Calculated properties

Ir2 Si2 Sm1 [I4/mmm] was studied in LDA+U, where its electronic DOS in a window of about ±0.2 eV centered on the Fermi energy equals 0.554 states/eV per atom, its spin polarisation of the electronic states near the Fermi level equals 40.37 % and its largest single-site spin moment (m_max) equals 5.617 μ_B.